Crystal  Case  Method  Remark  Mean harmonic wavenumber weighted by IR intensity [cm^-1]
α-cristobalite SiO2(101) with 4.9 single silanols per nm²  band of the Si-O stretch of OH bonded to Si (mixed with the motion of the slab's own bonds; bend of OH bonded to Si; the higher in wavenumber of 2 such; 6 modes per cell) at the reacting site after the step Hf-O-H* + HfCl4 → Hf-O-HfCl3* + HCl (earlier: HfCl4 binds at O-H and loses Cl as HCl, then H2O replaces the grafted group's Cl with OH, releasing HCl (three times)), 1.6 nm² cell  rev-vdW-DF2  such values missed their lab check in r2SCAN+rVV10; the product may have lower forms  949